SiTe in Cmc21 was studied in r²SCAN+rVV10, where its ρ equals 4.51 g/cm³, its E_hull (compound itself excluded from the hull) equals 58 meV/atom and its cohesive energy equals 3.68 eV atom⁻¹.